Ba2ZnSe2F2 (P-4m2, #115) by r2SCAN -> mean on site force constant (Ba) 99 N/m, mean on site force constant (Zn) 74 N/m, mean on site force constant (Se) 80 N/m, mean on site force constant (F) 63 N/m
skutterudite CoAs3 (Im-3) by r2SCAN -> mean on site force constant (Co) 267 N/m, mean on site force constant (As) 191 N/m
Na5Al(PO4)2F2 (P-3, #147) by r2SCAN -> mean on site force constant (Na) 57 N/m, mean on site force constant (Al) 338 N/m, mean on site force constant (P) 1044 N/m, mean on site force constant (O) 346 N/m, mean on site force constant (F) 123 N/m
Li2ZnSnS4 (Pc) by r2SCAN -> mean on site force constant (Li) 47 N/m, mean on site force constant (Zn) 107 N/m, mean on site force constant (Sn) 242 N/m, mean on site force constant (S) 130 N/m
Nb2NiSe2S4 (C2/m, #12) by r2SCAN+rVV10 -> mean on site force constant (Ni) 188 N/m, mean on site force constant (Nb) 275 N/m, mean on site force constant (Se) 145 N/m, mean on site force constant (S) 158 N/m
LaFe4P12 (Im-3) by r2SCAN -> mean on site force constant (La) 125 N/m, mean on site force constant (Fe) 289 N/m, mean on site force constant (P) 198 N/m
rubidium manganese sulfide (Rb2MnS2) (Ibam, #72) by r2SCAN+rVV10 -> mean on site force constant (Rb) 34 N/m, mean on site force constant (Mn) 117 N/m, mean on site force constant (S) 87 N/m
potassium scandium sulfide (KScS2) (R-3m, #166) by r2SCAN -> mean on site force constant (K) 44 N/m, mean on site force constant (Sc) 125 N/m, mean on site force constant (S) 105 N/m
sodium niobium oxide (Na3NbO4) (C2/m, #12) by r2SCAN -> mean on site force constant (Na) 71 N/m, mean on site force constant (Nb) 534 N/m, mean on site force constant (O) 195 N/m
CsNO2 (P3121) by r2SCAN -> mean on site force constant (Cs) 30 N/m, mean on site force constant (N) 578 N/m, mean on site force constant (O) 330 N/m
bismuth ruthenium telluride (BiRuTe) (P21/c, #14) by r2SCAN -> mean on site force constant (Bi) 142 N/m, mean on site force constant (Ru) 224 N/m, mean on site force constant (Te) 190 N/m
scandium tungsten nitride (ScWN3) (P21/m, #11) by r2SCAN -> mean on site force constant (Sc) 208 N/m, mean on site force constant (W) 685 N/m, mean on site force constant (N) 288 N/m
Mg2GaSbN4 (Pmn21, #31) by r2SCAN -> mean on site force constant (Mg) 184 N/m, mean on site force constant (Ga) 272 N/m, mean on site force constant (Sb) 491 N/m, mean on site force constant (N) 263 N/m
strontium sulfide (SrS3) (P-421m, #113) by r2SCAN -> mean on site force constant (Sr) 53 N/m, mean on site force constant (S) 133 N/m
Pu(SeO3)2 (P21/c) by r2SCAN -> mean on site force constant (Pu) 280 N/m, mean on site force constant (Se) 514 N/m, mean on site force constant (O) 214 N/m
yttrium rhodium germanide (YRh2Ge2) (I4/mmm, #139) by r2SCAN -> mean on site force constant (Y) 76 N/m, mean on site force constant (Rh) 199 N/m, mean on site force constant (Ge) 184 N/m